Simulation summary

compound  space group  measured  functional  result
EuVO4  I41/a  -  r2SCAN and HSE06  high-frequency dielectric constant 4.50; ionic part of the relative permittivity 13.9; optical index n 2.12; Δn 0.070; normal-incidence reflectance below the band gap 0.129; electronic part of the polarisability (α$_{el}$) 9.50 Å³ per formula unit
Ca$_{3}$AsN  #62  -  r2SCAN  high-frequency dielectric constant 7.37; ionic part of the relative permittivity 17.3; optical index n 2.72; Δn 0.012; normal-incidence reflectance below the band gap 0.213; electronic part of the polarisability (α$_{el}$) 17.3 Å³ per formula unit
Sr$_{2}$PtO$_{8}$H$_{8}$  #14  -  r2SCAN  high-frequency dielectric constant 3.13; ionic part of the relative permittivity 4.92; optical index n 1.77; Δn 0.029; normal-incidence reflectance below the band gap 0.077; electronic part of the polarisability (α$_{el}$) 18.0 Å³ per formula unit
CdY$_{2}$S$_{4}$ thiospinel  -  -  r2SCAN and r2SCAN+rVV10  high-frequency dielectric constant 5.54; ionic part of the relative permittivity 7.21; optical index n 2.35; Δn 0.000; normal-incidence reflectance below the band gap 0.163; electronic part of the polarisability (α$_{el}$) 25.3 Å³ per formula unit
TiTaO4  I41md  -  HSE06  high-frequency dielectric constant 4.94; optical index n 2.22; Δn 0.121; normal-incidence reflectance below the band gap 0.144; electronic part of the polarisability (α$_{el}$) 9.30 Å³ per formula unit
Zr$_{2}$CoS$_{4}$  #8  -  HSE06  high-frequency dielectric constant 16.5; optical index n 4.07; Δn 1.738; normal-incidence reflectance below the band gap 0.366; electronic part of the polarisability (α$_{el}$) 27.2 Å³ per formula unit
CaIrO3-type magnesium metagermanate  -  MgGeO3 (phase not stated): refractive index 1.741 (at 589 nm, least principal value)  r2SCAN  high-frequency dielectric constant 3.65; ionic part of the relative permittivity 16.9; optical index n 1.91; Δn 0.096; normal-incidence reflectance below the band gap 0.098; electronic part of the polarisability (α$_{el}$) 5.09 Å³ per formula unit
FeCH3PO3·H2O  P21  -  r2SCAN+rVV10 and HSE06  high-frequency dielectric constant 2.51; ionic part of the relative permittivity 2.49; optical index n 1.58; Δn 0.042; normal-incidence reflectance below the band gap 0.051; electronic part of the polarisability (α$_{el}$) 9.25 Å³ per formula unit